tetragonal MoNi$_2$ [I4/mmm, No. 139], (001) surface plane, 16.1 Å film
functional: r²SCAN+rVV10
DOS within ~0.2 eV of E$_F$: 1.002 states/eV per atom

VTlF2 [R-3m], (11-20) surface, 4.9 Å film
functional: DFT (PBEsol)
DOS within ~0.2 eV of E$_F$: 0.728 states/eV per atom
electron spin polarization in an energy window around E$_F$: 56.49 %
highest spin magnetic moment among all atomic sites: 2.302 Bohr magnetons